β-Si3N4 in P63/m, C on N's site next to a vacancy of N, on the N site with 3 Si neighbours at a mean 1.73 Å and the N site with 3 Si neighbours at a mean 1.74 Å, net spin 0 μB at charge 0 and 1 μB at charge -1 / HISS + one-dimensional multiphonon theory with HSE06 coupling (remark: one vibration describes it poorly; from an extrapolated curve; such values missed their lab check badly, and real capture can be far faster) / direct MPE electron capture cross section at room temperature (initial charge 0): 2.2e-16 cm²
wurtzite aluminium nitride, interstitial nitrogen (N_i), net magnetization 1 μB (q = 0), 0 μB (q = -1) / HISS + one-dimensional multiphonon theory with HSE06 coupling (remark: other routes probably dominate; such values missed their lab check badly, and real capture can be far faster) / direct multiphonon hole capture cross-section at room temperature, charge state -1: 2e-21 cm²